DFT results

Mg at the Cu(111)/C-terminated 3C-SiC(-1-1-1) coincidence interface, A = 0.72 nm² per solute, coincidence lattice of 13:9 surface meshes, azimuthal rotation 13.9°, SiC strained by -1.4% and -1.4%; DFT (r2SCAN) (remark: this method missed its lab check; an idealized interface, with no sites tried inside the SiC; includes a transfer of charge that parted faces wouldn't have); Rice-Wang strengthening energy per solute atom (positive = strengthening, negative = embrittling), solute remaining on the SiC surface -1.01 eV; change in Griffith work of interfacial separation due to the solute, per unit area, solute on the SiC free surface after cleavage -0.22 J m⁻²
zircon-type O4SiZr, P(Si)-Va(O), charge 0, spin 1/2, about Cs symmetry, nucleus: Zr with 7 O at 2.12 to 2.28 Å, 3.67 Å from the atom with the most spin; PBEsol on HSE06 geometries (remark: hardly checked against measurements for such a metal; much of the isotropic part may be the PAW potential's error; the isotropic part is numerically unsure by about 3 MHz; the orbital term is left out, and may be large; the isotropic part lacks core polarization); ⁹¹Zr Fermi contact term A_iso -0.86 MHz